Simulation summary

r²SCAN+rVV10 run on Al2O3 in the amorphous state, reaction Al-O + H2 → Al-H + H-O of one molecule with one Al-O bond, TS for attack on Al at one typical site: 1.79 Å bond, Al with 5 O neighbors, leaving O with 3 Al neighbors, angles to the bond 121° and 129° (remark: a learned potential made the glass; the attacked bond doesn't fully break; a higher saddle may lie on the way) finished: distance from the attacked Al to the leaving O = 2.00 Å, distance from the attacked Al to the molecule's attacking H = 1.67 Å, distance from the molecule's attacking H to the transferred H = 1.81 Å, distance from the leaving O to the transferred H = 1.00 Å